Simulation summary

- Cl2O3Si2 (space group No. 150): r2SCAN+rVV10 formation energy -2.46 eV/atom
- vanadium monoxide (space group No. 166): r2SCAN+U formation energy -2.09 eV/atom [measured: VO (face-centred cubic, Fm-3m): formation enthalpy = -431.8 kJ/mol (298 K)]
- Hf5Os4Pd (space group P4/mmm): DFT-PBE formation energy -0.64 eV/atom
- tungsten(VI) oxide (space group No. 19): r2SCAN+D4 formation energy -2.34 eV/atom [measured: WO3 (monoclinic, P21/c): formation enthalpy = -842.7 kJ/mol, or -2.184 eV/atom (298 K)]